Simulation summary

Q: What does r²SCAN+U give for HgCrF<sub>6</sub> [R-3, No. 148]?
A: The formation energy is -2.26 eV per atom.